Calculated properties

Task: estimate the RPBE on rescaled r2SCAN geometries result for F$_\text{i}$ migration in VSi$_{2}$ in P6$_{2}$22, no. 180 (remark: not checked against measurements; reaching this path from the most stable site may cost more).
Answer: migration energy E$_{m}$ along [001] excluding zero-point energy 0.48 eV and diffusion barrier along [001] with r2SCAN zero-point correction 0.45 eV

Q: What does PBEsol on rescaled r2SCAN geometries give for Cl$_\text{i}$ migration in TaN in P-6m2, no. 187 (resting state: Cl_N + kicked-out N) (remark: not checked against measurements; the small cell strains the interstitial, raising its energy; the small cell strains the saddle, raising its energy; a lower path may have been missed; reaching this path from the most stable site may cost more)?
A: The migration energy E$_{m}$ along [001] excluding zero-point energy is 3.55 eV and the diffusion barrier along [001] with r2SCAN zero-point correction is 3.53 eV.

Q: What does RPBE on rescaled r2SCAN geometries give for O$_\text{i}$ migration in Re in P6$_{3}$/mmc, no. 194 (remark: the same calculation in r2SCAN missed its lab check on diffusivities; reaching this path from the most stable site may cost more)?
A: The migration energy E$_{m}$ along [001] excluding zero-point energy is 1.07 eV and the diffusion barrier along [001] with r2SCAN zero-point correction is 1.03 eV.